CuCaLiSiS4 (space group P2_1/c) by r²SCAN => density 2.80 g/cm³, energy above competing phases 24 meV/atom, cohesive energy 4.26 eV/atom
Ho3OsO7 (space group C2221) by r²SCAN (remark: 4f moments left out) => net moment 0.00 μB per atom
GeAsTe (space group Pnna), temperature: 300 by r2SCAN+rVV10 => lattice thermal conductivity in its best direction at 300 K by the Boltzmann equation in r2SCAN 3.33 W/(m K), mean lattice thermal conductivity with one isotope of each element at 300 K by the Boltzmann equation in r2SCAN 2.44 W/(m K), share of the heat-carrying phonons' scattering that is by four-phonon collisions at 300 K by the Boltzmann equation in r2SCAN 9.1 %, free path beyond which half of the heat is carried at 300 K by the Boltzmann equation in r2SCAN 41.9 nm, lattice thermal conductivity along a at 300 K by the Boltzmann equation in r2SCAN 3.33 W/(m K), lattice thermal conductivity along b at 300 K by the Boltzmann equation in r2SCAN 3.23 W/(m K)
aluminum orthoborate (AlBO3) (space group P6_322) by r²SCAN => energy of formation -2.86 eV per atom
HgZnSi2As3P (space group P1) by HSE06, on the structure from r2SCANh => electronic permittivity in HSE06 11.20
GaZr2NbO8 (space group I-42m) by r²SCAN => energy of formation -3.10 eV per atom
InScS2 (space group R-3m) by HSE => calculated least direct gap 2.12 eV
nickel orthovanadate (Ni3V2O8) (space group Cmce) by r2SCAN+U => bulk modulus 142 GPa [measured: bulk modulus 139 GPa (kagome staircase, orthorhombic, 298 K, third-order Birch-Murnaghan fit, hydrostatic data up to 7.6 GPa, synchrotron powder XRD)]
RbNa2PO4 (space group Pna21) by HSE => calculated band gap 6.16 eV
Sn4S5 (space group I4/m) by r2SCAN+rVV10 => net moment 0.00 μB per atom
CoZn2O3 (space group Imm2) by r²SCAN => volume 11.8 Å³ per atom
Zr2ScN3 (space group P6_3mc) by phonons alone in r2SCAN, at 300 K => mean free path of electrons at 300 K in r2SCAN 12.6 nm
InYS2 (space group R-3m) by r²SCAN => energy of formation -1.63 eV per atom
Cu4Se3S (space group P3m1) by r2SCAN+rVV10 => energy of formation -0.12 eV per atom
Ta2TiS6 (space group P-31m) by r2SCAN+rVV10 => energy of formation -1.31 eV per atom
Pd8SiS (space group P-4) by r²SCAN => width of the hyperbolic range of photon energy 0.00 eV, chroma C* 8, lightness L* 79, redness a* 2, yellowness b* 7, least plasma energy over polarisations 2.07 eV
Hf2TeSe2S (space group P2/m), temperature: 300, bands: hse06 by Boltzmann transport with scattering in proportion to the density of states (r2SCAN's bands fitted to HSE06's, with spin-orbit coupling) => Seebeck coefficient without doping at 300 K, with scattering in proportion to the density of states 163 μV/K
SF4 (space group Fdd2) by BSE on r2SCAN => linear dichroism of the S K edge 1.57 Mb, depth of the S K edge's first peak under the conduction band by the Bethe-Salpeter equation 7.3 eV
Bi3PbIn3Ni7Zr6Th (space group R3), temperature: 900, bands: hse06, carriers: electrons, doping: 19 by AMSET without the carriers' screening of phonons (r2SCAN's bands fitted to HSE06's, with spin-orbit coupling) => Seebeck coefficient with 10¹⁹ electrons per cm³ at 900 K by AMSET -249 μV/K, peak power factor with electrons at 900 K by AMSET 67.1 μW/(cm K²), peak power factor with electrons at 900 K by AMSET along the best axis 74.9 μW/(cm K²), ratio of the best axis's peak power factor with electrons at 900 K by AMSET to the worst axis's at that doping 1.4, peak figure of merit with electrons at 900 K for an assumed lattice 2.03
baryte (barium sulfate) by BSE on r2SCAN => linear dichroism of the S K edge 0.71 Mb, depth of the S K edge's first peak under the conduction band by the Bethe-Salpeter equation 2.6 eV
Li2TaNbIr2Ga2 (space group R3m) by r2SCAN+rVV10 => volume 14.2 Å³ per atom
InDyI3Br (space group Pc) by r2SCAN+rVV10 => volume 40.3 Å³ per atom
FeScC2 (space group P4/nmm) by r²SCAN => density 5.00 g/cm³, energy above competing phases 41 meV/atom, cohesive energy 6.27 eV/atom, states at Fermi level 0.27 per eV per atom
HfLu4Ba4O12 (space group P-3) by r²SCAN => bulk modulus 126 GPa